Computed values

Crystal  Space group  System  Method  Remark  Result
solid W(C4H6)(CO)4 (C4H6 has SMILES C=CC=C)  -  molecular crystal, space group P1̄, Z = 2 in the primitive cell, hypothetical structure based on the Cr analogue  rev-vdW-DF2  this method missed its lab check on differences between like compounds; this functional's sublimation energies depend on the pseudopotentials  static sublimation energy without vibrational contributions 88.0 kJ mol⁻¹; Δ_subH at 298 K 82.5 kJ mol⁻¹; static sublimation energy without molecular relaxation 90.4 kJ mol⁻¹; intramolecular energy change on going from the crystal conformation to the relaxed gas-phase conformation -2.4 kJ mol⁻¹
(Ca, Hf)-codoped w-AlN with Ca on 16.7% and Hf on 16.7% of cation sites  -  (0001) film, in-plane biaxial strain 0%, a single quasi-random Al₃₂Ca₈Hf₈N₄₈ configuration  LDA  not checked against measurements  piezoelectrically stiffened longitudinal sound velocity along the c axis 7.17 km/s
reaction of HF(aq) with the low-k SiOCH model cluster Si(OH)₃-CH₃ that cleaves the Si–C bond  -  associative pathway, 3 additional explicit waters, etchant concentration 1 mol/L  ωB97M-V/SMD//B3LYP-D4  this method missed its lab check  electronic complexation energy (reactant complex minus separated reactants) -31.0 kJ mol⁻¹; ΔE_elec of TS1 (Si–F formation, H transfer) vs. separated reactants 13.7 kJ mol⁻¹; electronic energy of the intermediate adduct with respect to the isolated reactants -4.2 kJ mol⁻¹; electronic energy change from the separated reactants to the second transition state, in which the Si–C bond is cleaved and 2 H transfers take place 105.2 kJ mol⁻¹; ΔE_elec of the product complex vs. separated reactants -139.4 kJ mol⁻¹
isolated neutral Ar–Hg atom pair  -  lowest state identified, atoms colliding head-on, vs. initial relative kinetic energy  scalar-relativistic CCSD(T)  not checked against measurements  turning-point distance for a collision energy of 1000 eV 0.625 angstrom
gaseous Fe(C4H6)(CO)3  -  name: (butadiene)tricarbonyliron  B2GP-PLYP-D3(BJ)//ωB97X-D3(BJ)  not checked against measurements; the double hybrid and the other functionals disagree; spin-contaminated  adiabatic electron affinity including structural rearrangement of the anion -0.55 eV; VDE of the rearranged anion 1.77 eV
gas-phase ion-pair formation e⁻ + TaF4(OtBu) → TaF3(OtBu)⁺ + F⁻ + e⁻  -  -  PBE0-D3(BJ)//ωB97X-D3(BJ)  not checked against measurements  0 K thermochemical limit for the reaction 9.01 eV
hydrogenated a-SiCN containing 21 atom % H (Si₄₆N₃₂C₂₆H₂₈ supercell)  -  reaction Si-N + H2O → Si-OH + H-N of one molecule with one Si-N bond, at one 1.79 Å bond picked for a low transition state and for a low product, with the attacked Si bonded to 1 H and 3 N, and the leaving N to 3 Si at angles of 89° and 120° to the bond  PBE0-D3(BJ) on r²SCAN+rVV10 geometries  not checked against measurements; the glass is a bond-switching model; this glass's gap and easiest reactions may be those of defects  relative energy ΔE of the reactant complex (free gas + empty glass = 0) -0.65 eV
β-Si₃N₄  -  hydrogen-boron pair (Hᵢ–B_Si), total magnetization (μB): 0 for q = 0, 1 for q = -1, metastable minimum for q = 0  DD-r²SCAN  a lower electronic state was found; one charge is never the lowest (negative U); one vibration describes it poorly; from an extrapolated curve; such values missed their lab check  Huang–Rhys factor S for relaxation in charge state -1 from the geometry of charge state 0 38
gas-phase dissociative ionization e⁻ + Sn(vinyl)4 → Sn(vinyl)3⁺ + C2H3 + 2 e⁻  -  -  B2GP-PLYP-D3(BJ)//ωB97X-D3(BJ)  not checked against measurements  0 K thermochemical limit for the reaction 9.41 eV
amorphous HfO₂ film surface with an areal OH density of 6.7/nm²  -  reaction [C4H9S]* + Hf(MeCp)2Me2 → Me* + [C4H9S]Hf(MeCp)2Me (Hf(MeCp)2Me2 = dimethylbis(methylcyclopentadienyl)hafnium) at a full inhibitor layer of butanethiol (bound by BuSH + OH* → C4H9S* + H2O; 3.3 per nm²), lateral cell area: 1.19 nm²  optB88-vdW//r²SCAN+rVV10  not checked against measurements; one patch of a glass that a learned potential made; the separated products may be too high  net reaction energy with reactants and products at infinite separation 0.51 eV
amorphous In-Ga mixed oxide with a molar In-to-Ga ratio of 1:1  -  In atom (bonded to 5 O; to 6 O without the defect; 2.49 Å from the defect) at an O vacancy (charge 0; the missing O was bonded to 4 In; nearest metals In at 1.7 Å, In at 2.1 Å, In at 2.5 Å, In at 2.6 Å and Ga at 3.8 Å)  LAK on r²SCAN geometries  such values missed their lab check, which had only other elements; a learned potential made the glass; includes a lasting rearrangement of the glass  ¹¹⁵In C_Q 208 MHz
single Cl atom adsorbed on free-standing pentagonal PdS₂ monolayer  -  -  HSE06  a hybrid suits the metal reservoir poorly; not checked against measurements  defect formation energy in the neutral charge state, with the chemical potential set by Cl₂ gas 0.37 eV
amorphous Al₂O₃ surface model (OH coverage = 7.2 nm⁻²)  -  band of the symmetric Si-C stretch of CH3 bonded to Si (mixed with the motion of the slab's own bonds; rock of CH3 bonded to Si; one mode per cell) at the reacting site after the step O-H* + SiMe3(NMe2) → O-SiMe3* + HNMe2, lateral cell size 1.1 nm²  PBEsol  not checked against measurements; one small patch, and a learned potential made the glass; the product may have lower forms  IR intensity per cell from the dynamic dipole normal to the surface 4.2 km/mol
organosilicate glass (SiCOH) with CH2 as a quarter of its bridges (modelled as Si32C16O48H32)  -  reaction Si-O + H2O → Si-OH + H-O of one molecule with one Si-O bond, at one 1.63 Å bond picked for a low transition state, with the attacked Si bonded to 3 O and 1 C, and the leaving O to 2 Si at an angle of 138° to the bond  r²SCAN on r²SCAN+rVV10 geometries  not checked against measurements; the glass is a bond-switching model  relative energy ΔE of the reactant complex (free gas + empty glass = 0) -0.36 eV
monoclinic (P21/c) ZrO2 with Ge on 12.5% of the cation sites, with the dopants clustered on neighbouring sites  -  stress-free, Zr28Ge4O64 cell  r²SCAN  not checked against measurements; the monoclinic phase is strongly distorted  average ion-clamped dielectric constant ε∞ 4.80
H-covered 3C-SiC(001)-2×1  -  band of the bend of SiH bonded to two C and Si (the higher in wavenumber of 2 such; 3 modes per cell) at the reacting site before the step CH3(g) + H* → CH4(g) (at a surface Si atom), lateral cell size 1.5 nm²  rev-vdW-DF2  not checked against measurements; less sure, as it couples to atoms that were held  IR intensity per cell from the dynamic dipole normal to the surface 0.5 km/mol
Heusler ScCu₂In  -  relaxed using the r2SCAN functional  HSE06  -  product of bulk resistivity and electron mean free path, ρ₀λ, for constant mean free path 14.9 ×10⁻¹⁶ Ω m²
Pt_6 cluster on 1L-WSe₂  -  most favorable lying-down configuration  r²SCAN+rVV10  -  min. d(Pt–Pt), intracluster 2.49 angstrom; d_min to surface Se 2.39 angstrom; qB(cluster) -0.38 e; total Hirshfeld spin moment of the cluster 0.2 Bohr magnetons; E_adh, frozen free-cluster reference (positive = bound) 3.52 eV
ordered Hf₀.₅Zr₀.₅O₂  Pc  vacancy-fluorine pair (VO–FO), atomically ordered alloy, global-minimum geometry for each charge state q  HSE06  not checked against measurements  formation energy relative to the unstrained crystal at -1.5% hydrostatic volume strain, charge +1, Fermi energy at the valence band edge -30 meV; formation energy relative to the unstrained crystal at +1.5% hydrostatic volume strain, charge +1, Fermi energy at the valence band edge 17 meV; E_form(ε_biax = -2%) − E_form(ε_biax = 0), (001) plane, q = +1, EF = EV -16 meV; E_form(ε_biax = +2%) − E_form(ε_biax = 0), (001) plane, q = +1, EF = EV -52 meV; formation energy change ΔE_form at the VBM for defect charge +1 (uniaxial stress ∥ [100], -1% strain) 16 meV; formation energy change ΔE_form at the VBM for defect charge +1 (uniaxial stress ∥ [100], +1% strain) -20 meV
gaseous GaF3(C2H4)  -  name: (ethylene)trifluorogallium  CCSD(T)//ωB97X-D3(BJ)  not checked against measurements  vertical IE 12.61 eV; IE_ad (cation made up of loosely associated fragments) 10.68 eV; adiabatic electron affinity including structural rearrangement of the anion 1.79 eV; VDE of the rearranged anion 3.21 eV
ZrN  Fm3̄m  silicon diffusion via vacancies, substitutional on the N site, paired with a N vacancy, chemical potentials limited by the elemental phases or spontaneous vacancy formation, competing compounds neglected  r²SCAN  this method missed its lab check; diffusion in real samples may be far faster  Ea for diffusion, equilibrium cv, Zr-rich 3.18 eV; Ea for diffusion, equilibrium cv, N-rich 5.40 eV
diamond cubic Si  -  fluorine-carbon pair (Fᵢ–C_Si), charge +1, C1 but nearly Cs symmetry, atom: the defect's F, with 2 Si as neighbours  r²SCAN  -  bond angle θ(Si-F-Si) 162 °
α-Ga₂O₃  R3̄c  fluorine incorporated on the oxygen sublattice (FO), best-case growth conditions for incorporation, μ_F = -3.82 eV and μ_O = -3.34 eV with the elemental standard states as zero  r²SCAN with HSE06 band edges + a hydrogenic model with r²SCAN's band mass  not checked against measurements  formation energy at the VBM for charge state 0 1.44 eV
oxidation of the In–P bond in the InP cluster model InCl₂(H₂O)-PH₂ by Br₂ in aqueous solution  -  with 3 extra water molecules treated explicitly, 1 mol L⁻¹ etchant, oxidation via a multistep mechanism  PBE0-D3(BJ)/SMD//B3LYP-D4  this method missed its lab check; rough, as its top isn't a saddle; the metal has fewer neighbors than in many solids, so may react far more easily than its film; the metal may hold too few waters; ωB97M-V's barriers on metals are below measured ones  Gibbs free energy barrier at 25 °C (largest rise from the reactants or any preceding minimum) 21.9 kJ mol⁻¹; decadic logarithm of the Eyring–Polanyi rate per bond in s⁻¹ at 25 °C with etchant at 1 mol dm⁻³ 9.0